First-principles data

We ran MACE-MPA-0 (machine-learned potential) on a Sn(S) center in orthorhombic AgCNS (1 in 8) and found that its ΔE_sub is 1.24 eV.
We ran r2SCAN meta-GGA on Pb substituting for Si in Y2Pt4Ga3Si (space group P-4m2) (1 in 4) and found that its ΔE_sub is 1.77 eV.
We ran HSE06 hybrid DFT on a Ga(Ge) center in CuGeAsS (space group R3m, no. 160) (1 in 13) (remark: doubtful: it includes the strain energy of another functional's geometry) and found that its ΔE_sub is -0.44 eV.
When a Sn(Ti) center in zirconium titanium hydride (ZrTi2H4) (space group Fd-3m, no. 227) (1 in 16) is calculated with DFT-LDA (remark: doubtful: it includes the strain energy of another functional's geometry), the ΔE_sub is -0.88 eV.
We ran r2SCAN meta-GGA on an Al(Si) center (site 2 of 3) in ordered Sn0.0625Ge0.75Si0.1875 (space group P3m1, no. 156) (1 in 9) and found that its ΔE_sub is 0.11 eV.
We ran PET-OMat-S (machine-learned potential) on a Li(Au) center in Au2AgIn2Sn intermetallic (space group P-4m2, no. 115) (1 in 8) and found that its ΔE_sub is 0.33 eV.
We ran DFT (PBEsol) on a Se(P) center (site 4 of 4) in zirconium phosphide (Zr7P4) (space group P-1, no. 2) (1 in 16) and found that its ΔE_sub is 0.47 eV.
We ran r2SCAN meta-GGA on a Cu(Zn) center (site 2 of 3) in Ba2Zn4AlSn3 intermetallic (space group C222, no. 21) (1 in 12) and found that its ΔE_sub is 0.34 eV.
When S substituting for C (next to 2 W) in YWC2 (space group Pnma) (1 in 16) is calculated with HSE06 hybrid DFT, the ΔE_sub is -1.07 eV.
We ran BEEF-vdW on a P(O) center (5-fold site) in calcium iridium oxide (Ca5Ir3O12) (space group P-62m, no. 189) (1 in 24) (remark: doubtful: it includes the strain energy of another functional's geometry) and found that its ΔE_sub is 5.52 eV.
We ran DFT (PBEsol) on an O(C) center (site 1 of 2) in Hf8C4N (space group R-3m, no. 166) (1 in 8) and found that its ΔE_sub is -3.55 eV.
We ran DFT-LDA on a P(Se) center (next to 6 Sn) in Sn2GeSeTe2 (space group P3m1, no. 156) (1 in 6) (remark: doubtful: it includes the strain energy of another functional's geometry) and found that its ΔE_sub is 0.79 eV.
When a Na(Ti) center (next to 10 Pd and 4 Ti) in Ti3Pd5 intermetallic (space group P4/mmm, no. 123) (1 in 12) is calculated with SG4 (remark: doubtful: it includes the strain energy of another functional's geometry), the ΔE_sub is 2.89 eV.
We ran r2SCAN meta-GGA on a Mn(Nb) center (7-fold site) in niobium telluride (Nb5Te4) (space group I4/m, no. 87) (1 in 15) and found that its ΔE_sub is -0.33 eV.
When a N(C) center (site 2 of 2) in titanium molybdenum carbide (TiMoC) (space group R3m, no. 160) (1 in 8) is calculated with MS-PBEl (remark: doubtful: it includes the strain energy of another functional's geometry), the ΔE_sub is -1.00 eV.
We ran DFT (PBEsol) on a Mg(Zn) center in LaAu2Zn2 intermetallic (space group I4/mmm, no. 139) (1 in 10) and found that its ΔE_sub is -0.27 eV.